DFT-LDA gives Cu3Ag3N2 [#115] (-1.5% uniaxial strain along [110]) a reciprocal of the direction-averaged inverse hole effective mass of 0.249 mₑ.
GGA-PBEsol gives a sheet of P2Se3 a reciprocal of the direction-averaged inverse hole effective mass of 0.645 mₑ.
r2SCAN+D3(BJ) predicts that W2Mo2Se7Te [Pm] has a reciprocal of the direction-averaged inverse hole effective mass of 0.945 mₑ.
PW91 gives ZrSi3O8 [#10] a reciprocal of the direction-averaged inverse hole effective mass of 1.800 mₑ.
DFT-LDA gives ordered Sn0.5GeSi1.5N4 [#12] a reciprocal of the direction-averaged inverse hole effective mass of 0.644 mₑ.
PBE+D3(BJ) predicts that ordered Ge1.5Si1.5N4 [#174] (+3% uniaxial strain along [0001], other dimensions held) has a reciprocal of the direction-averaged inverse hole effective mass of 1.162 mₑ.
GLLB-SC predicts that CdZnSSe [Pmm2] has a reciprocal of the direction-averaged inverse hole effective mass of 0.341 mₑ.
GGA-PBE predicts that Ba2SrTi3O9 [P4mm] (+0.5% biaxial strain in the (100) plane) has a reciprocal of the direction-averaged inverse hole effective mass of 1.287 mₑ, an E_strain of 0.288 meV per atom and a mean in-plane stress (negative in compression) of 0.930 GPa.
r²SCAN predicts that Ruddlesden-Popper Sr2TiO4 [I4/mmm] (at 2 GPa) has a reciprocal of the direction-averaged inverse hole effective mass of 1.487 mₑ.
GGA-PBE gives Al2InScO6 [#146] a reciprocal of the direction-averaged inverse hole effective mass of 2.014 mₑ.
GGA-PBEsol predicts that MoAl6O12 [#148] (remark: doubtful) has a reciprocal of the direction-averaged inverse hole effective mass of 0.991 mₑ.
r²SCAN predicts that Ga5InN6 [#8] has a reciprocal of the direction-averaged inverse hole effective mass of 0.471 mₑ.
r²SCAN predicts that ordered Hf0.5Ti0.5GeO4 [#12] has a reciprocal of the direction-averaged inverse hole effective mass of 1.698 mₑ.
PBE+U predicts that SnVSrBaO6 [#156] (remark: doubtful) has a reciprocal of the direction-averaged inverse hole effective mass of 2.580 mₑ.
GGA-PBEsol predicts that CdZnGa4O8 [F-43m] (remark: doubtful) has a reciprocal of the direction-averaged inverse hole effective mass of 1.892 mₑ.
vdW-DF-cx gives ordered AlP0.2As0.8 [#160] (+0.5% biaxial strain in the (0001) plane) a reciprocal of the direction-averaged inverse hole effective mass of 0.259 mₑ, an E_strain of 0.587 meV per atom and a mean in-plane stress (negative in compression) of 0.804 GPa.
GGA-PBE predicts that Zr2LaKO6 [#51] (+0.75% biaxial strain in the (001) plane) (remark: doubtful) has a reciprocal of the direction-averaged inverse hole effective mass of 2.406 mₑ.
DFT-LDA gives an isolated sheet of MoS3 a reciprocal of the direction-averaged inverse hole effective mass of 1.460 mₑ.
r²SCAN predicts that ordered AlAs0.25Sb0.75 [#160] (+3% biaxial strain in the (0001) plane) has a reciprocal of the direction-averaged inverse hole effective mass of 0.203 mₑ, an E_strain of 19.17 meV per atom and a mean in-plane stress (negative in compression) of 3.517 GPa.
rev-vdW-DF2 predicts that Cd2ZnF6 [Immm] (at 12 GPa) (remark: doubtful) has a reciprocal of the direction-averaged inverse hole effective mass of 3.422 mₑ.
GFN1-xTB (tight binding) predicts that ZrSi7C8 [#156] has a reciprocal of the direction-averaged inverse hole effective mass of 1.265 mₑ.
GGA-PBE predicts that cubic perovskite NiKF3 [#221] (+2.4% uniaxial strain along [110]) (remark: doubtful) has a reciprocal of the direction-averaged inverse hole effective mass of 9.106 mₑ.
DFT-LDA predicts that Al3B3N5As [#38] (remark: doubtful) has a reciprocal of the direction-averaged inverse hole effective mass of 1.107 mₑ.
vdW-DF-cx gives Mg2SnSiN4 [I-4] (-3% biaxial strain in the (001) plane) a reciprocal of the direction-averaged inverse hole effective mass of 1.311 mₑ.